Computed values

SrCuIn$_{3}$(1 0 0) [I4mm], slab thickness = 4.5 Å by DFT-r2SCAN -> average nearest-neighbor distance 2.731 Å, film thickness measured between the outermost atomic centers 2.696 Å, shortest interatomic contact 2.599 Å
germanium oxide (GeO$_{2}$), slab cut parallel to the (001) plane, around 10 angstroms thick, outermost oxygen swapped out for selenium by DFT-PBEsol -> average nearest-neighbor distance 1.852 Å, vertical height h between the lowest and highest atoms 10.93 Å, nearest-neighbor distance between a substituted site and the rest of the film 2.332 Å
CaAl$_{4}$(1 0 0) [I4/mmm], slab thickness = 6.4 Å by DFT-r2SCAN -> average nearest-neighbor distance 2.761 Å, film thickness measured between the outermost atomic centers 4.713 Å, shortest interatomic contact 2.579 Å
Zr5Fe4Rh [P4/mmm], (101) surface, 6.2 Å film by DFT-PBEsol -> average nearest-neighbor distance 2.579 Å, film thickness measured between the outermost atomic centers 5.134 Å, shortest interatomic contact 2.452 Å
Sc$_{3}$SiTe$_{2}$(0 1 0) [C2/m], slab thickness = 6.0 Å by DFT-r2SCAN -> average nearest-neighbor distance 2.775 Å, film thickness measured between the outermost atomic centers 4.244 Å, shortest interatomic contact 2.659 Å
Co$_{4}$ZnGa$_{3}$(11$\bar{2}$0) [R$\bar{3}$m], slab thickness = 8.0 Å by DFT-PBEsol -> average nearest-neighbor distance 2.415 Å, film thickness measured between the outermost atomic centers 6.377 Å, shortest interatomic contact 2.379 Å
Ti2V2Ir [I4/mmm], (101) surface, 11.9 Å film by DFT-r2SCAN -> average nearest-neighbor distance 2.527 Å, film thickness measured between the outermost atomic centers 11.29 Å, shortest interatomic contact 2.383 Å
YCo2Ga2 [P4/nmm], (100) surface, 4.0 Å film by DFT-PBEsol -> average nearest-neighbor distance 2.358 Å, film thickness measured between the outermost atomic centers 2.963 Å, shortest interatomic contact 2.207 Å